Q: What does HSE06 hybrid DFT give for Mg-site Ga adjacent to O-site N in MgO (#225) (charge -1, spin 1/2, about C4v symmetry, nucleus: Mg with 6 O at 2.02 to 2.11 Å, 4.24 Å from the atom with the most spin, mean of 4 alike) (remark: this charge is never the stable one)?
A: The quadrupole coupling eQVzz/h of ²⁵Mg is -4.19 MHz, the field-gradient asymmetry η is 0.01, the net spin on the atom (in its Voronoi cell) is 0.008 electrons, the net s spin on the atom (in its PAW sphere) is 0.003 electrons and the net p spin on the atom (in its PAW sphere) is 0.001 electrons.

Q: What does HSE06-D3(BJ)//r²SCAN+rVV10 give for the reaction Fe* + 3 CH3OH(g) → Fe vacancy holding 3 H + Fe(OCH3)3(g) at a top Fe atom (originally bonded to 5 O) on bare α-Fe2O3(01-12) (1.35 nm² cell) (remark: r2SCAN+rVV10 missed its lab check on which materials etch)?
A: The overall reaction energy per atom removed is 0.30 eV.

Task: estimate the r²SCAN-D4/SMD//B3LYP-D4 result for Si–Ge bond cleavage in Si(GeH3)(OH)F-GeH3 (a cluster model of SiGe) by F⁻ in aqueous solution (3 further explicit waters, etchant at 1 mol/L, associative path) (remark: this method missed its lab check; in ωB97M-V/SMD it lies below a neighboring minimum, so is no barrier from that side).
Answer: Gibbs energy of the first transition state relative to the separated reactants (Si-F forms, 25 °C) 15.6 kJ/mol

Q: What does DFT (PBEsol) give for the band of the Al-N stretch of N bonded to Al and two C (mixed with the motion of the slab's own bonds; symmetric N-C stretch of CH3 bonded to N; one mode per cell) at the reacting site after the step SiMe2(NMe2)2 → SiMe2(NMe2)* + NMe2* on clean alpha-Al2O3 (0001) (1.4 nm² cell) (remark: such values missed their lab check in r2SCAN+rVV10; other bonds also changed, which the equation doesn't show; the product may have lower forms; less sure, as it couples to atoms that were held)?
A: The harmonic wavenumber is 636 cm-1.

Task: estimate the r²SCAN+rVV10 result for the reaction Si(SiH3)4(g) + H* → Si(SiH3)3* + SiH4(g) (exchange with a surface group; the two bonds swap partners) at a surface Si atom on 2×1-reconstructed silicon (001) surface passivated with hydrogen (2.36 nm² cell) (remark: its k-points omit Γ, so the gap may be too wide).
Answer: highest occupied level of the slab (before the step, relative to vacuum) -5.38 eV, lowest unoccupied level of the slab (before the step, relative to vacuum) -3.40 eV and highest occupied level of the slab (after the step, with any gaseous product gone, relative to vacuum) -5.39 eV

Task: estimate the r²SCAN on HSE06 geometries result for Si-site Ir in beta-Si3N4 (charge 0, spin 1/2, about Cs symmetry, nucleus: N with 2 Si at 1.69 to 1.71 Å and 1 Ir at 1.97 Å, 1.97 Å from the atom with the most spin, mean of 2 alike) (remark: in a test radical the isotropic part was over 25% off the all-electron value).
Answer: isotropic ¹⁴N hyperfine coupling a 7.84 MHz and axial ¹⁴N hyperfine coupling b (A∥ = a + 2b) 5.48 MHz

Task: estimate the r²SCAN on HSE06 geometries result for Ga-site Ca adjacent to N-site F in wurtzite GaN (#186) (charge 0, spin 1/2, about C1 symmetry, nucleus: Ga with 4 N at 1.93 to 1.95 Å, 3.12 Å from the atom with the most spin) (remark: this charge is never the stable one; the isotropic part lacks core polarization; in a test radical the isotropic part was over 25% off the all-electron value).
Answer: isotropic ⁶⁹Ga hyperfine coupling a 101 MHz and axial ⁶⁹Ga hyperfine coupling b (A∥ = a + 2b) 4.27 MHz

Task: estimate the ωB97M-V//ωB97X-D3(BJ) result for gaseous SeH(NEt2) (name: (diethylamido)hydridoselenium) (remark: not checked against measurements; the ion is at best metastable).
Answer: adiabatic ionization energy 7.49 eV